Computed values

We ran rev-vdW-DF2 on the reaction CH2C(O)CHC(C)O* → CH2C(O)CC(C)O* + H* on Mo(321) (remark: this method missed its lab check) and found that its ETS − EIS, with the adsorbed reactant as initial state is 1.07 eV.
We ran RPBE//rev-vdW-DF2 on CH3N(CH2)NH2(a) → CH3N(CH)NH2(a) + H(a) on the W(110) facet and found that its ETS − EIS, with the adsorbed reactant as initial state is 0.49 eV.
We ran RPBE//rev-vdW-DF2 on the reaction Rh(C2H4)2(Cp)* → Rh(cyclo[CCHCHCHCH])(C2H4)2* + H* on Rh(111) precovered with 1.3 (Cp) per nm² (supercell area of 1.57 nm²) (remark: the reactant is unbound in this method, so this means little) and found that its ETS − EIS, with the adsorbed reactant as initial state is 0.52 eV.
We ran r2SCAN+rVV10//rev-vdW-DF2 on loss of one H atom from adsorbed CHOH to the surface, forming HCO* and H*, on Si-terminated Mo3Si(110) (remark: the same calculation in rev-vdW-DF2 missed its lab check) and found that its ETS − EIS, with the adsorbed reactant as initial state is 0.74 eV.
When the reaction SiH* → H* + Si* on Si-terminated TaSi2(10-12) is calculated with optB88-vdW//rev-vdW-DF2 (remark: the same calculation in rev-vdW-DF2 missed its lab check), the ETS − EIS, with the adsorbed reactant as initial state is 0.54 eV.
We ran RPBE//rev-vdW-DF2 on Mo(HBr)(NH2)Br2* → Mo(NH2)Br2* + HBr* on the Mo/N-terminated β-Mo2N(001) surface and found that its ETS − EIS, with the adsorbed reactant as initial state is 0.42 eV.
We ran optB88-vdW//rev-vdW-DF2 on the reaction Al(EtCp)(CH3)* → Al(EtCp)* + CH3* on Al/Ir-terminated IrAl(110) (remark: the same calculation in rev-vdW-DF2 missed its lab check; close to its periodic image, so may depend on the cell's size; a lower path, on which other bonds change too, may exist; a much lower path may exist) and found that its ETS − EIS, with the adsorbed reactant as initial state is 1.87 eV.
When the cleavage of adsorbed C2H6 into 2 surface-bound CH3 fragments on the silicon-terminated (011) surface of IrSi (unit cell with b < a < c) is calculated with rev-vdW-DF2 (remark: this method missed its lab check), the ETS − EIS, with the adsorbed reactant as initial state is 2.16 eV and the transition-state level on the energy profile, with the gas-phase reactant as zero is 1.91 eV.